Ga3CoY3 in C2/m
functional: r2SCAN
stiffness coefficient c46: 3.7 GPa

Mn5Cr(PO4)6 in P1
functional: r2SCAN+U
stiffness coefficient c24: 0.3 GPa
stiffness coefficient c25: 2.4 GPa
stiffness coefficient c26: 12.2 GPa
stiffness coefficient c34: 6.2 GPa
stiffness coefficient c35: 6.5 GPa
stiffness coefficient c36: -0.1 GPa

RuB in P-6m2
functional: r2SCAN
stiffness coefficient c11: 565 GPa
stiffness coefficient c12: 192 GPa
stiffness coefficient c13: 168 GPa
stiffness coefficient c33: 764 GPa
stiffness coefficient c44: 169 GPa

SrCaNi(PO4)2 in P-1
functional: r2SCAN+U
stiffness coefficient c24: -6.9 GPa
stiffness coefficient c25: 3.9 GPa
stiffness coefficient c26: 6.5 GPa
stiffness coefficient c34: 10.0 GPa
stiffness coefficient c35: 4.5 GPa
stiffness coefficient c36: 1.5 GPa

InFeBa2O5 in Imma
functional: r2SCAN+U
stiffness coefficient c44: 46.5 GPa
stiffness coefficient c55: 49.3 GPa
stiffness coefficient c66: 50.1 GPa

AgCa3Sr in Cm
functional: r2SCAN
stiffness coefficient c46: -0.5 GPa

Al8NbZr3 in R3m
functional: r2SCAN
stiffness coefficient c11: 259 GPa
stiffness coefficient c12: 60.4 GPa
stiffness coefficient c13: 65.0 GPa
stiffness coefficient c33: 254 GPa
stiffness coefficient c44: 104 GPa
stiffness coefficient c14: 6.0 GPa

Nb3Ta5 in P4/mmm
functional: r2SCAN
stiffness coefficient c11: 267 GPa
stiffness coefficient c12: 156 GPa
stiffness coefficient c13: 155 GPa
stiffness coefficient c33: 267 GPa
stiffness coefficient c44: 50.0 GPa
stiffness coefficient c66: 50.7 GPa

Bi2S3 in C2/m
functional: r2SCAN+rVV10
remark: elastically unstable
stiffness coefficient c46: 3.3 GPa

Sc4Sb3As in Cmmm
functional: r2SCAN
stiffness coefficient c44: 33.0 GPa
stiffness coefficient c55: 70.0 GPa
stiffness coefficient c66: 32.6 GPa

Cu2Pd3Sr in P6/mmm
functional: r2SCAN
stiffness coefficient c11: 170 GPa
stiffness coefficient c12: 75.0 GPa
stiffness coefficient c13: 81.5 GPa
stiffness coefficient c33: 211 GPa
stiffness coefficient c44: 50.2 GPa

Ta4Nb4Mo3 in C2/m
functional: r2SCAN
stiffness coefficient c44: 67.6 GPa
stiffness coefficient c55: 71.1 GPa
stiffness coefficient c66: 50.8 GPa
stiffness coefficient c15: 4.4 GPa
stiffness coefficient c25: -10.6 GPa
stiffness coefficient c35: 6.3 GPa

C10H9CdNO8 in P-1
functional: r2SCAN+rVV10
stiffness coefficient c44: 12.0 GPa
stiffness coefficient c55: 15.0 GPa
stiffness coefficient c66: 8.4 GPa
stiffness coefficient c14: -2.3 GPa
stiffness coefficient c15: -3.4 GPa
stiffness coefficient c16: -6.1 GPa

MnCoLaSr2O7 in Cm
functional: r2SCAN+U
stiffness coefficient c46: -0.8 GPa

AgCuF3 in P-1
functional: r2SCAN
stiffness coefficient c45: -0.3 GPa
stiffness coefficient c46: 2.8 GPa
stiffness coefficient c56: -0.9 GPa

PrCoSb2 in P4/nmm
functional: r2SCAN
stiffness coefficient c11: 137 GPa
stiffness coefficient c12: 49.2 GPa
stiffness coefficient c13: 44.4 GPa
stiffness coefficient c33: 111 GPa
stiffness coefficient c44: 37.7 GPa
stiffness coefficient c66: 45.7 GPa